First-principles data

rev-vdW-DF2 run on a-SiO2 surface at a coverage of 4.1 OH/nm², band of the symmetric Si-Cl stretch of Cl bonded to Si (one mode per cell) at the reacting site before the step O-SiHCl2* + H2O → O-SiHCl(OH)* + HCl (earlier: SiHCl3 binds at O-H and loses Cl as HCl), in-plane cell area of 1.5 nm² (remark: such values missed their lab check in r2SCAN+rVV10; one small patch, and a learned potential made the glass; less sure, as it couples to atoms that were held) finished: ω_harm = 483 cm^-1